HSE06 ΔSCF on r²SCAN geometries run on glassy InGaZnO4, O atom (neighbours Zn at 2.03 Å (which has 5 O), In at 2.04 Å (4 O), Zn at 2.04 Å (4 O), Zn at 2.15 Å (4 O); 2.38 Å from the defect) at an O vacancy holding one H (charge +1; as H on metal; the missing O was bonded to 1 In, 1 Ga and 1 Zn; nearest metals Ga at 1.8 Å, Zn at 2.1 Å, In at 2.4 Å, Zn at 3.0 Å and Ga at 3.5 Å) (remark: not checked against measurements; a learned potential made the glass; includes a lasting rearrangement of the glass; without the cell's charged background, about 0.2 eV higher per unit of positive charge) finished: O 1s XPS binding energy shift vs. the mean over O atoms in the defect-free film = 0.17 eV